DFT results

transition-state theory on rev-vdW-DF2//r2SCAN+rVV10 (no better than guessing on published processes) predicts that the initial uptake of Mo(C6H6)2 after the inhibitor aniline (100 Pa; a full layer wherever it stays) on bare Mo(110) vs. amorphous Si3N4 (4.3 nm⁻² NH2, 4.3 nm⁻² NH) (p_precursor = 10 Pa) (remark: this method missed its lab check on sticking probabilities; first steps on ideal surfaces, not a film's selectivity; one patch of a glass that a learned potential made; the limits are for a further step that takes 1 s or no time; the slab has a lower form; this approach missed its lab check on selectivity; uptake on Mo(110) is rough; uptake on Si3N4 may be too low) has a lower limit of log10 of the uptake-rate ratio Mo(110)/Si3N4 at 150 °C of -1.9, a lower limit of log10 of the uptake-rate ratio Mo(110)/Si3N4 at 250 °C of -1.5, a lower limit of log10 of the uptake-rate ratio Mo(110)/Si3N4 at 350 °C of -1.2, a maximum log10 ratio of uptake rates, Mo(110) over Si3N4, at 150 °C (upper bound) of 1.7, a maximum log10 ratio of uptake rates, Mo(110) over Si3N4, at 250 °C (upper bound) of 1.3 and a maximum log10 ratio of uptake rates, Mo(110) over Si3N4, at 350 °C (upper bound) of 1.0.
RPBE//r2SCAN+rVV10 gives the reaction BH3(g) + H* → BH2* + H2(g) (exchange with a surface group; the two bonds swap partners) at a surface Si atom on H-covered Si(001)-2×1, with one Ge atom just under the site (2.36 nm² cell) (remark: not checked against measurements; other bonds change too) a reaction energy with both reactants and products at infinite separation of 0.02 eV.
B2GP-PLYP-D3(BJ)//ωB97X-D3(BJ) gives the gas-phase dissociative electron attachment e⁻ + Ge(O)Me2 → Ge(O)Me + CH3⁻ (remark: not checked against measurements) a thermodynamic threshold energy at 0 K of 2.94 eV.
scalar-relativistic r2SCAN predicts that the isolated neutral Si–Ag diatomic system (classical trajectories on the repulsive branch of the lowest potential curve found, Ag impinging on stationary Si, laboratory impact energy) (remark: not checked against measurements) has a S_n at 484 eV of 579 eV Å², a S_n at 1452 eV of 1090 eV Å², a S_n at 4841 eV of 1850 eV Å² and a S_n at 14522 eV of 2670 eV Å².
RPBE//rev-vdW-DF2 gives AlH(CH3)F* -> AlH(CH3)* + F* on γ-TiAl(110) with Al termination an E_a from the adsorbed reactant of 0.38 eV and a TS energy vs. gas-phase reactant of -0.87 eV.
ωB97X-D3(BJ) predicts that an intermediate of the gas-phase oxidative addition Mo(CO)5 + SiH4 → MoH(SiH3)(CO)5 (singlet, with both the old and the new bonds) has a length of the Si–H bond that is cleaved in the reaction of 1.59 Å, a Mayer bond order (MBO) of the Si–H bond cleaved during the reaction of 0.59, a d(Mo–Si) for the bond formed by the reaction of 2.76 Å, a Mo-Si Mayer bond order (bond formed by the reaction) of 0.40, a d(Mo–H) for the bond formed by the reaction of 1.84 Å and a Mo-H Mayer bond order (bond formed by the reaction) of 0.34.
HSE06 on r2SCAN geometries predicts that a Zn atom (bonded to 4 O; 3.71 Å from the defect) at interstitial H (charge -1; as H on metal; nearest metals In at 1.9 Å, In at 2.0 Å, Zn at 3.3 Å, Zn at 3.3 Å and Ga at 3.3 Å) in a-InGaZnO4 (remark: such values missed their lab check; a learned potential made the glass; usually not the lowest form at this charge) has a ⁶⁷Zn C_Q of -21.6 MHz.
r2SCAN on r2SCAN+rVV10 geometries gives the adsorbed product of the step O-H* + SiCl4 → O-SiCl3* + HCl on hydroxylated α-Al2O3(0001) surface with 15.3 bridging OH groups per nm² (adsorbed at an areal density of 0.73/nm²) (remark: the product may have lower forms) an adsorbate-induced vacuum level shift relative to the adsorbate-free surface of 0.67 eV.
LAK on r2SCAN geometries gives an O atom (neighbours Zn at 1.91 Å (which has 4 O), Zn at 1.92 Å (4 O), Zn at 2.02 Å (4 O), Zn at 2.16 Å (4 O); 2.51 Å from the defect) at an O vacancy holding two H (charge 0; as two H on metals; the missing O was bonded to 1 Ga and 3 Zn; nearest metals Ga at 1.9 Å, Zn at 2.0 Å, Zn at 2.0 Å, Zn at 2.3 Å and Ga at 3.4 Å) in amorphous InGaZnO_x (In/Ga/Zn molar ratio 1/3/6) (remark: such values missed their lab check; a learned potential made the glass; the sign means little, as η is near 1) a nuclear quadrupole coupling constant C_Q of ¹⁷O of -2.44 MHz and a η (EFG) of 0.91.
LDA on rescaled PBEsol geometries gives the step along [001] on the (110) surface of Ta (Im-3m) (unreconstructed, one layer high, from the vicinal (210) surface with terraces 7.0 Å wide) (remark: such dipoles came out smaller than the few measured ones) a dipole moment per step-edge period μ_step (positive for a work function decrease) of 0.404 D.
r2SCAN with HSE06 band edges predicts that Ni on C's site in C (Fd-3m) (remark: such peaks were too low in GaN; this method missed its lab check on levels) has an emission peak energy for radiative electron capture in charge state +1 of 3.22 eV.
HSE06-D3(BJ)//r2SCAN+rVV10 with a ωB97M-V cluster correction gives the etch step (*Si)2(*SiCl)SiCl + HCl(g) → (*Si)2SiCl2 + *SiHCl (HCl breaking the Si-Si dimer bond; biaxially strained by -2%) on (100) silicon with a 2×1 dimer reconstruction and every dimer atom singly Cl-terminated (lateral cell size: 1.14 nm²) (remark: r2SCAN+rVV10 missed its lab check on barriers) an activation barrier relative to the adsorbed reactants of 2.06 eV, a transition state energy E_TS referenced to the free reactants of 1.91 eV, a backward barrier of 1.82 eV and an overall reaction barrier, taken as the greatest climb from any state to one after it of 2.06 eV.
rev-vdW-DF2//r2SCAN+rVV10 gives the reaction CoCp2 → Co(C5H5)* + C5H5* (CoCp2 = bis(cyclopentadienyl)cobalt) on clean cobalt (0001) surface (0.84 nm² periodic slab model) (remark: r2SCAN+rVV10 missed its lab check on barriers; from a constrained structure, not a true saddle) a ΔE_TS (vs. separated reactants) of -0.86 eV.
r2SCAN-D4//ωB97X-D3(BJ) predicts that the gas-phase dissociation InH3(NMe3) → InH2(NMe3) + H (remark: not checked against measurements) has a D_0 of 3.06 eV.
r2SCAN with half a core hole predicts that an O atom (neighbours Ga at 1.88 Å (which has 4 O), In at 2.22 Å (6 O), Zn at 2.28 Å (5 O), In at 2.35 Å (6 O)) in amorphous In-Ga-Zn oxide (In:Ga:Zn = 4:1:1) (defect-free, quenched sample 3, 1 eV broadening, energy scale calibrated to ZnO's measured peak) (remark: not checked against measurements; a learned potential made the glass) has a peak absorption cross section at the oxygen K edge (1st peak out of 3) of 1.25 Mb, an absolute height of the 2nd of 3 peaks in the oxygen K-edge absorption spectrum of 1.14 Mb and an O K-edge XANES intensity at the top of peak 3 of 3 (as a cross section) of 0.60 Mb.
DD-RSH-CAM predicts that Fe on Cd's site in zinc-blende CdTe (F-43m) has a minimum Fe–Te interatomic distance in charge state 0 of 2.75 Å and a Δr(Fe) from the lattice site, q = 0 of 0.05 Å.
PBEsol + Landauer transport predicts that the Σ83 (735)[11-2] symmetric tilt grain boundary in fcc Cu (remark: the same calculation in r2SCAN missed its lab check) has an area-specific resistance of 0.193 fΩ m², a 1 − T̄ (T̄ = mean electron transmission probability) of 18.0 % and a Landauer–Büttiker conductance per unit area of 0.9320 ×10¹⁵ S/m².
HSE06 on r2SCAN+rVV10 geometries predicts that 2H-phase WS2 (P63/mmc) with 2.08% As-for-S substitution (dopant concentration 7.7×10²⁰ cm⁻³) (layered bulk, neutral dopants in a periodic supercell, undoped r2SCAN+rVV10 lattice parameters, without SOC) (remark: not checked against measurements) has a free-hole count per dopant of 1 and a theoretical undoped host band gap of 1.576 eV.
ωB97X-D3(BJ) predicts that gaseous SiCl2Br2 (name: dibromodichlorosilane) has a center–ligand internuclear distance R(Si–Cl) of 2.020 Å, a center–ligand internuclear distance R(Si–Br) of 2.179 Å, an angle between two Si–Br bonds of 110 degrees, a smallest Br–Si–Cl bond angle of 109 degrees, a maximum Br-Si-Cl angle of 110 degrees and an angle between two Si–Cl bonds of 109 degrees.
r2SCAN+rVV10//rev-vdW-DF2 gives Al(Me-amd)(CH3) adsorbed on Al-terminated θ-CuAl2(001) (Me-amd: N,N'-dimethylacetamidinate) (remark: the same calculation in rev-vdW-DF2 missed its lab check) a ΔE_form (ref. Al(s), CH4(g), NH3(g), H2(g)) of 3.10 eV.
HSE06 predicts that Mg on Ga's site in beta-Ga2O3 (C2/m) (on the 4i site with 6 O neighbours at a mean 2.00 Å) (remark: a lower state may be missing; a further charge may be stable; not checked against measurements) has a minimum stable charge state of -1 e.
LAK on r2SCAN geometries gives an O atom (bonded to 1 In and 2 Ga; 3.42 Å from the defect) at an O vacancy (charge 0; the missing O was bonded to 2 In and 1 Ga; nearest metals In at 1.8 Å, In at 2.3 Å, Ga at 3.0 Å, Ga at 3.1 Å and Ga at 3.3 Å) in non-crystalline In-Ga oxide of metal composition In:Ga = 1:1 (remark: such values missed their lab check; a learned potential made the glass) a nuclear quadrupole coupling constant C_Q of ¹⁷O of 4.09 MHz.
ωB97X-D3(BJ) predicts that the homogeneous gas-phase silylation step MoCl4 + SiH4 → Mo(SiH3)Cl3 + HCl has a ΔS_r(T = 298 K, P = 1 bar) of 15.4 J/(mol K) and a change in zero-point energy on reaction of -2.1 kJ mol⁻¹.
PBEsol ΔSCF on r2SCAN+rVV10 geometries gives a surface Mo atom (bonded to O, H and 10 Mo; 1.2 Å below the adsorbate-free surface's top heavy atom; one of 2 alike) beside reacted SiH3(NiPr2) (split into C6H16NSi (on O) and H (on Mo)) on Mo(110) surface with a 1/2 ML (2×1) oxygen overlayer in threefold sites (adsorbed at an areal density of 0.89/nm²) (remark: its lab check passed, but had no case like this; other products may be lower) a Mo 3d5/2 binding energy (referenced to the Fermi level, calibrated to one measured line) of 227.98 eV and a Mo 3d5/2 core-level shift with respect to the substrate line of 0.09 eV.